Simulation summary

TM run on W3Ta (P4/mmm, tetragonal) finished: formation energy from the elements = -0.1 eV per atom
HSE run on MgCd2Zn3Se6 (Pmm2) finished: calculated minimum direct energy gap = 2.103 eV
HSE run on CaTiV2O8 (I-4m2, tetragonal), at the lattice parameters of CaZrV2O8 finished: calculated energy gap = 2.9 eV
TM run on Nb4N2SnS (P-6m2, hexagonal) finished: atomic volume = 14 Å³/atom
GGA-PBEsol run on Cs2Co4Se3S (Amm2) finished: net magnetization = 0.3 Bohr magnetons per atom
MGGAC run on RuGe2 (C2/m, monoclinic) finished: calculated energy gap = 0.0 eV
r²SCAN run on ordered Sc2Hf0.5Zr0.5In (I4/mmm, tetragonal) finished: crystal density = 6.140 g/cm3, nearest-neighbor distance averaged over all atoms = 3.119 Å, unit-cell parameter a = 4.695 Å, lattice parameter c = 16.66 Å, mean bond length at the Zr site for 12-fold coordination = 3.222 Å, mean bond length at the Hf site for 12-fold coordination = 3.222 Å
PET-OMat-S (machine-learned potential) run on Sr2N2H (C2/c, monoclinic) finished: incompressibility = 42 GPa
GGA-PBEsol run on Sr2NbO4 (I4/mmm, tetragonal), +2% strain along [110], no Poisson relaxation finished: lowest ω_opt(Γ) (< 0 if imaginary) = 71.16 1/cm
PET-MAD-S 1.6+D3(BJ) (machine-learned potential) run on ordered Cd0.5Hg0.5Se (Cm, monoclinic), (001) in-plane biaxial strain of -1.5% (remark: without LO-TO splitting) finished: ω_max(Γ) = 190 1/cm
rev-vdW-DF2 run on Ca2AgCd (Fm-3m, cubic) finished: lowest ω_opt(Γ) (< 0 if imaginary) = 61.54 1/cm
MACE-MPA-0 (machine-learned potential) run on ordered Ga0.75Al0.25As0.5Sb0.5 (R3m, rhombohedral), +2% strain applied along the [1-100] axis finished: E(ε) − E(0) = 2.243 meV/atom, applied uniaxial stress (σ > 0 for tension) = 1.356 GPa
r²SCAN run on Sr2SnO4 (P21/m, monoclinic), at p = 4 GPa finished: atomic volume = 17 Å³/atom
CAM-B3LYP+SOC run on ordered Hg0.75Zn0.25S0.75Se0.25 (Pm, monoclinic) finished: calculated energy gap = 3.1 eV
HSE run on TiGaSi (Cmcm), +0.8% uniaxial strain along [010] finished: DOS within ~0.2 eV of E_F = 0.353 states/eV per atom, E(ε) − E(0) = 0.546 meV/atom, applied uniaxial stress (σ > 0 for tension) = 1.317 GPa
r²SCAN run on Rb2NaInI2Cl2 (P2/m, monoclinic) (remark: doubtful) finished: direction-averaged hole mass m_h (harmonic mean) = 1.650 mₑ